CsPOS2 (space group Immm); r2SCAN+rVV10 shifted to the HSE06 gap; threshold energy for direct absorption of 1 per micrometer 4.64 eV; calculated excess of the optical onset over the energy gap 0.51 eV; threshold energy for direct absorption of 10 per micrometer 4.78 eV; α_dir(589 nm) 0.00 per μm; photovoltaic efficiency limit of a 0.5 μm film from direct optical transitions 0.0 %
CePtSn (space group P-62m), 119Sn Mössbauer spectrum; DFT-r2SCAN; δ(Sn) relative to CaSnO3 or SnO2 1.80 mm/s; Sn Mössbauer ΔE_Q -0.66 mm/s; V_zz at the Sn nucleus 8.01 ×10²¹ V/m²; quadrupole asymmetry parameter for tin 0.02